Simulation summary

- 4H-carborundum, Te-for-C substitution, 4H polytype, quasi-cubic C site, charge q = 0, defect density 1 × 10²⁰ cm⁻³: r2SCAN + T-matrix and Boltzmann transport (remark: this method missed its lab check) mode-averaged phonon-defect scattering rate at ν = 2 THz 2.2 ns⁻¹, mode-averaged phonon-defect scattering rate at ν = 3 THz 33 ns⁻¹, mode-averaged phonon-defect scattering rate at ν = 4 THz 740 ns⁻¹, mode-averaged phonon-defect scattering rate at ν = 6 THz 89 ns⁻¹, mode-averaged phonon-defect scattering rate at ν = 8 THz 110 ns⁻¹, mode-averaged phonon-defect scattering rate at ν = 12 THz 140 ns⁻¹
- carbon [No. 227], Cr at a substitutional site, charge state 0, 2 unpaired spins, defect concentration 1e20 cm⁻³: r2SCAN + T-matrix and Boltzmann transport (remark: this method missed its lab check; leaves out scattering by the defect's spin or reorientation) mode-averaged phonon-defect scattering rate at ν = 4 THz 1.6 ns⁻¹, mode-averaged phonon-defect scattering rate at ν = 6 THz 39 ns⁻¹, mode-averaged phonon-defect scattering rate at ν = 8 THz 480 ns⁻¹, mode-averaged phonon-defect scattering rate at ν = 12 THz 69 ns⁻¹, mode-averaged phonon-defect scattering rate at ν = 16 THz 150 ns⁻¹, mode-averaged phonon-defect scattering rate at ν = 24 THz 110 ns⁻¹
- beta-gallium sesquioxide, La-for-Ga substitution, neutral defects on octahedrally coordinated Ga sites at 1×10²⁰ cm⁻³: HSE06 (partly with r2SCAN force constants) + T-matrix and Boltzmann transport (remark: the same calculation in r2SCAN missed its lab check; the longest shear waves are probably too slow) mode-averaged phonon-defect scattering rate at ν = 1 THz 1.8 ns⁻¹